Calculated properties

| Crystal | Space group | System | experiment | Functional | Remark | Energy of formation [eV/atom] |
|---|---|---|---|---|---|---|
| SrIrRhB₂ | F222, No. 22 | 1/1 superlattice | - | SevenNet-l3i5 (machine-learned potential) | - | -0.6 |
| SrGeO₃ | Pm3̄m, No. 221 | - | - | DFT (r2SCAN) | - | -2.4 |
| CdZn2Sb2 | P-3m1 | - | - | DFT (r2SCAN) | - | 0.0 |
| CeCuOS | P4/nmm | - | - | MACE-MPA-0 (machine-learned potential) | - | -2.0 |
| TiIrRhZn | F4̄3m, No. 216 | - | - | AM05 | doubtful: it includes the strain energy of another functional's geometry | -0.7 |
| Po₂Bi₂S | - | sheet | - | rev-vdW-DF2 | - | -0.2 |
| In₄HgSeTeS | Pm, No. 6 | 2/2 superlattice | - | DFT-PBEsol | - | -0.3 |
| Ta₂Al₃ | C2/m, No. 12 | - | Ta2Al3 (phase not stated): formation enthalpy = -94.6 kJ/mol (298 K, Knudsen effusion mass spectrometry) | DFT (r2SCAN) | - | -0.3 |